{"formula": "cubic RbNiF₃", "xc": "r2SCAN+U", "E_AFM − E_FM at the same geometry [meV per magnetic atom]": -63.3, "Δ(E_↑↓ − E_↑↑) per 1% increase in cell volume [meV per magnetic atom]": 2.04, "relative volume difference between parallel and antiparallel spin alignments (parallel minus antiparallel) [%]": 0.56, "ratio of local moment magnitudes in the ferromagnetic state to those in the antiferromagnetic state": 1.02, "relative decrease in the AFM stabilization energy for a 1% volume expansion [%]": 3.2, "energy difference E_FM − E_AFM at the same geometry [meV per magnetic atom]": 63}